DFT results

GGA-PBEsol predicts that Bi2Pt2Pd in R-3m has a lowest Γ-point phonon frequency excluding acoustic modes (imaginary reported as negative) of 80.41 cm-1.